DFT results

We ran rev-vdW-DF2//r2SCAN+rVV10 on the reaction Hf(NMe2)4 → HfC8H24N4(H)* (in which the surface's O-H bond parts, with what it took from the surface in brackets; Hf(NMe2)4 = tetrakis(dimethylamido)hafnium) at a full inhibitor layer of trimethoxy(propyl)silane (bound by Si(nPr)(OMe)3 + H* → SiC5H13O2* + CH4O; 2.5 per nm²) on amorphous HfO2 with 6.7 OH/nm² (1.19 nm² cell) (remark: not checked against measurements; one patch of a glass that a learned potential made) and found that its reaction energy to the adsorbed products, relative to the separated reactants is 0.19 eV.
We ran PBEsol ΔSCF on r2SCAN+rVV10 geometries on a surface O atom (bonded to H and Si, and to Hf of the adsorbate; 0.2 Å above the adsorbate-free surface's top heavy atom) beside intact adsorbed HfCl4 on (101)-oriented α-cristobalite SiO2 with a single-silanol surface concentration of 4.9 × 10¹⁴ cm⁻² (coverage 0.61 per nm²) (remark: its lab check passed, but had no case like this) and found that its O 1s XPS binding energy referred to the vacuum level of the surface before adsorption and calibrated to a single measured peak is 539.85 eV and its O 1s chemical shift referenced to the substrate's own O 1s line is 1.91 eV.
When the reaction Al(py)* + pyridine(g) → Al(py)2* (py = pyridine) at a top Al atom (originally bonded to 2 O and 2 F) on a-Al2O3 with an areal fluorine density of 7.2×10¹⁴ cm⁻² (1.11 nm² cell) is calculated with rev-vdW-DF2//r2SCAN+rVV10 (remark: not checked against measurements; a state may be metastable; crowded by its periodic images; one patch of a glass that a learned potential made; the surface is metastable, as it has a lower form), the reaction energy of the ligand's uptake is -0.70 eV.
When an In atom (bonded to 6 O; 3.76 Å from the defect) at an O vacancy holding one H (charge -1; as H on metal; the missing O was bonded to 1 In, 1 Ga and 1 Zn; nearest metals In at 1.8 Å, Zn at 1.9 Å, Ga at 2.1 Å, In at 2.7 Å and In at 3.5 Å) in non-crystalline InGaZnO4 is calculated with r²SCAN (remark: not checked against measurements; a learned potential made the glass; it may ionize in a larger cell; metals trap two of the electrons, and in HSE06 such forms are almost never as stable as charge +1; without the cell's charged background, about 0.2 eV higher per unit of positive charge; with the core hole its sign may differ), the In 1s binding energy shift in the initial-state approximation, relative to the In mean in the pristine film is -0.01 eV and the initial-state chemical shift of the In 1s XPS binding energy from the same atom's defect-free value is -0.14 eV.
When the protonolysis reaction MoF5(g) + HCl(g) → MoClF4(g) + HF(g) is calculated with transition-state theory with Eckart tunneling on r2SCAN-D4//ωB97X-D3(BJ) (remark: the same calculation in ωB97M-V missed its lab check on rates), the log₁₀ of the second-order rate constant (cm³ molecule⁻¹ s⁻¹) in the infinite-pressure limit at 100 °C is -12.6, the log₁₀ of the second-order rate constant (cm³ molecule⁻¹ s⁻¹) in the infinite-pressure limit at 200 °C is -12.8, the log₁₀ of the second-order rate constant (cm³ molecule⁻¹ s⁻¹) in the infinite-pressure limit at 300 °C is -12.8 and the log₁₀ of the second-order rate constant (cm³ molecule⁻¹ s⁻¹) in the infinite-pressure limit at 400 °C is -12.9.
We ran r2SCAN (VASP) on In substituting for Si at an intrinsic stacking fault (ISF) on (111) in silicon (space group Fd-3m, cubic) (charge -1) (remark: not checked against measurements) and found that its ΔE_seg (site adjacent to the fault plane, nearest position, negative = segregation favored) is -0.110 eV.
When H interstitial in 2:1:3 (In:Ga:Zn) amorphous In-Ga-Zn oxide is calculated with HSE06 (remark: a learned potential made the glass; the activation energy is too high, to judge by measurements), the standard deviation over samples of the barrier to long-range migration out of the deepest site, charge state +1 is 0.14 eV.
We ran r2SCAN+rVV10 on a loss peak (mostly the O-H stretch of OH bonded to Ge) in the infrared difference spectrum (after less before, reacting groups only, field normal to the surface, 20 cm-1 line width) of the step O-H* + HfCl4 → O-HfCl3* + HCl on (2×1)-reconstructed Ge(100) surface with each dimer capped by one OH and one H and all OH on the same side of the row (1.3 nm² cell) (remark: not checked against measurements; this method's intensities are noisy on Si and Ge, and weak ones by twofold or more; the product may have lower forms) and found that its infrared (IR) absorption intensity lost per simulation cell, as for one line of the same height is 69 km/mol.
When the electron-attachment-induced fragmentation of vapor-phase CBrI into CI⁻ and neutral Br is calculated with ωB97M-V//ωB97X-D3(BJ) (remark: not checked against measurements), the thermodynamic energy threshold E_thr at 0 K is 0.92 eV.
We ran PBEsol on Sn substituted for Cu at the (211) twin boundary of θ-phase CuAl2 (one solute atom per 0.74 nm²) (remark: not checked against measurements; a lower, rearranged form isn't counted) and found that its lowest segregation energy, referenced to a substitutional site in bulk CuAl2 (negative values favour segregation) is -0.38 eV.
When SiBrI3 adsorbed on Si-terminated C54-TiSi2(111) is calculated with r2SCAN+rVV10//rev-vdW-DF2 (remark: the same calculation in rev-vdW-DF2 missed its lab check on binding energies), the harmonic Gibbs free energy of adsorption at 10 Pa and 200 °C is 0.66 eV, the harmonic Gibbs free energy of adsorption at 10 Pa and 300 °C is 0.93 eV and the harmonic Gibbs free energy of adsorption at 10 Pa and 400 °C is 1.20 eV.
When the reaction Al(C2H5)(acac)* → Al(C2H5)* + acac* on Al/Sc-terminated Al3Sc(111) (acac: acetylacetonate) is calculated with optB88-vdW//rev-vdW-DF2 (remark: this method puts whole depositions too far uphill), the ΔEr (each adsorbed species calculated separately) is 0.13 eV.